Computed values

reaction Ru(Me-amd)2(CO)2* → Ru(Me-amd)(CO)2* + Me-amd* on Al-terminated RuAl(100) precovered with 13.6 H per nm², 1.61 nm² cell, Me-amd: N,N'-dimethylacetamidinate by RPBE//rev-vdW-DF2 (remark: the barrier may be far too high, as the path may not begin at the reactant's lowest pose; any barrier to entering the layer is left out; DFT didn't follow the whole path) -> transition-state energy referenced to the vapour-phase reactant 0.07 eV